formula & space group & case & method & result \\
\hline
FeThO3 & Pnma & ion: Cu, by: interstitial, directions: 1 & r2SCAN+U (on a learned potential's structures, which DFT didn't relax again where its forces were small, with any size correction from that potential's own relaxations) & lowest energy barrier for long-range migration of interstitial Cu 1.37 eV \\
Cu3Pt3Ru4Ir2O24 & P2 & - & r²SCAN & magnetic moment per atom 0.0 Bohr magnetons per atom \\
Br8Cl16Cs7CuPt4 & Cmm2 & - & HSEsol & crystallographic density Dx 4.39 g/cm³; ΔE vs. competing phases 27 meV atom⁻¹ \\
CsGaSe2-mC64 & C2/c & - & HSE & calculated electronic band gap 3.0 eV \\